Computed values

Formula & Space group & Method & Remark & Mixing energy relative to K$_{3}$B$_{2}$Ta$_{3}$O$_{12}$ and Rb$_{3}$B$_{2}$Ta$_{3}$O$_{12}$ in the P$\bar{6}$2m structure [meV/atom] \\
\hline
RbK₂B₂Ta₃O₁₂ & #38 & DFT-LDA & doubtful: it includes the strain energy of another functional's geometry & 0.399 \\